Computed values

| crystal | space group | case | theory | remark | result |
|---|---|---|---|---|---|
| gas-phase dissociative electron attachment e⁻ + Ni(MeCp)(allyl) → Ni(MeCp)⁻ + allyl | - | - | r2SCAN-D4//ωB97X-D3(BJ) | not checked against measurements; a ground state's spin is unsure | thermochemical threshold at 0 K 2.67 eV |
| amorphous indium gallium zinc oxide with an atomic ratio of In:Ga:Zn = 5:1:3 | - | In atom (bonded to 5 O at 2.09 to 2.21 Å), non-defective cell, melt-quench realization 1 | HSE06 on r2SCAN geometries | such values missed their lab check, which had only other elements; a learned potential made the glass | nuclear quadrupole interaction constant C_Q(¹¹⁵In) 263 MHz |
| LiRuGa2 | Fm-3m | - | r2SCAN + Boltzmann transport | this method missed its lab check | phonon-limited electrical resistivity at 295 K 23.2 uOhm cm; phonon-limited electrical resistivity at 373 K 29.5 uOhm cm; phonon-limited electrical resistivity at 673 K 53.6 uOhm cm |
| amorphous HfO2 surface bearing 6.7 OH groups per nm² | - | reaction O-H* + HfI4 → O-HfI3* + HI at a full inhibitor layer of acetylacetone (enol) (bound by Hacac + OH* → C5H7O2* + H2O; 3.3 per nm²), less one molecule per cell,, 1.19 nm² surface unit cell | r2SCAN+rVV10 | not checked against measurements; an unconfirmed saddle; one patch of a glass that a learned potential made | transition-state level, with the zero of energy at the separated reactants -0.14 eV; activation barrier from the adsorbed state 1.24 eV; increase in TS energy caused by the inhibitor, relative to the uninhibited surface, each at its best site 2.00 eV |
| 4H-carborundum | P63mc | Fe interstitial, 4H polytype, charge -1, spin 1/2, about C1 symmetry, nucleus: Si with 4 C at 1.88 to 2.00 Å and 1 Fe at 2.22 Å, 2.22 Å from the atom with the most spin | PBEsol on HSE06 geometries | the isotropic part lacks core polarization | isotropic ²⁹Si hyperfine parameter A_iso 4.60 MHz; axial component b of the ²⁹Si hyperfine tensor (A∥ = a + 2b) -3.75 MHz |
| the reaction CH3NH* → CH2NH* + H* on Si-terminated NiSi2(111) | - | - | rev-vdW-DF2 | not checked against measurements | reaction energy relative to isolated adsorbed species, without coadsorbate interactions 0.64 eV |
| Si-N bond-breaking step in wet etching of hydrogen-rich nitride or polysilazane by aqueous HF2⁻ (cluster model SiH3-NHSiH3) | - | microsolvated by 3 extra waters, 1 mol/L etchant, associative route, not the most favorable path found | DLPNO-CCSD(T)/CBS//B3LYP-D4 plus ωB97M-V/SMD solvation | this method missed its lab check; rough, as a constrained structure stands in for a saddle; ωB97M-V's Si-N barriers are far below those from measured etch rates | Gibbs free energy barrier at 25 °C (largest rise from the reactants or any preceding minimum) 59.8 kJ/mol |
| reaction Ta(N(CH3)2)N* + H* → TaN* + HN(CH3)2* on N-terminated ε-TaN(10-11) | - | - | harmonic transition-state theory on RPBE//rev-vdW-DF2 | the saddle is only one stage's, and another may be higher; a lower path, on which other bonds change too, may exist; DFT didn't follow the whole path | log10 of the forward rate constant in s⁻¹ at 200 °C, per site at unit coverages -16.8; log10 of the forward rate constant in s⁻¹ at 300 °C, per site at unit coverages -11.6; log10 of the forward rate constant in s⁻¹ at 400 °C, per site at unit coverages -8.0; log10(k_rev/s⁻¹) at 300 °C, per site at unit coverages -0.5 |
| glassy InGaZnO4 | - | O atom (bonded to 2 In and 2 Zn; 3.32 Å from the defect) at interstitial H (charge +1; as a hydroxyl; nearest metals Ga at 2.4 Å, Ga at 2.5 Å, Zn at 2.7 Å, Ga at 3.0 Å and Ga at 3.1 Å) | r2SCAN | such values missed their lab check; a learned potential made the glass | ¹⁷O quadrupole coupling constant (C_Q) 2.47 MHz; quadrupole asymmetry parameter η 0.70 |
| bare (001) surface of C54-TiSi2 | - | surface Ti atom (bonded to 7 Si, and to N of the adsorbate; level with the adsorbate-free surface's top heavy atom) beside intact adsorbed aniline, adsorbed at an areal density of 0.64/nm² | r2SCAN on r2SCAN+rVV10 geometries | the thin slab distorts; the surface is metastable, as it has a lower form; a bond of the surface opens | Bader atomic charge q(Ti) in the electronic ground state 1.31 e; final-state partial charge on Ti from Bader analysis, including the charge of the core hole 0.91 e |
| amorphous indium gallium zinc oxide with an atomic ratio of In:Ga:Zn = 2:1:3 | - | O atom (bonded to 2 In and 2 Zn at 1.98 to 2.21 Å) (the lower in coupling of 2 such), non-defective cell, melt-quench realization 2 | HSE06 on r2SCAN geometries | such values missed their lab check; a learned potential made the glass | ¹⁷O quadrupole coupling constant (C_Q) -2.24 MHz |
| ligand-exchange equilibrium [Si(OH)4] + C6H6O2 ⇌ [Si(C6H5O2)(OH)3] + H2O in water | - | ligand, in any protonation state: catecholate | r2SCAN-D4/SMD//B3LYP-D4 with no outer waters | not checked against measurements, and ωB97M-V/SMD's mean absolute error on binding constants is 8.1 log units | log K at 25 °C -3.5 |